DFT results

Formula & Space group & Functional & Result \\
\hline
Tl$_2$HgF$_8$ & #12 & r2SCAN & cell volume per atom 15.6 Å³ per atom \\
CaRuF$_5$ & #14 & r2SCAN shifted to the HSE06 gap & photon energy at which the direct absorption coefficient reaches 1 μm⁻¹ 3.41 eV; theoretical onset energy in excess of the band gap E$_g$ 0.57 eV; photon energy at which the direct absorption coefficient reaches 10 μm⁻¹ 4.00 eV; linear absorption coefficient (direct transitions, 589 nm) 0.00 per μm; photovoltaic efficiency limit of a 0.5 μm film from direct optical transitions 2.5 % \\